ilmenite magnesium titanium trioxide was studied in HSE06+D3 (remark: the highest of several in any direction), where its LO(Γ) frequency equals 849 1/cm.